Computed values

formula & space group & system & method & result \\
\hline
SrAcFeO$_{4}$ & #107 & ↑↑ spin arrangement & r2SCAN meta-GGA & net spin moment 0.65 μ_B/atom \\
MnCo4Ga3 & Pmmm & - & PET-OMat-S (machine-learned potential) & lowest ω$_{opt}$(Γ) (< 0 if imaginary) 88.60 cm^-1 \\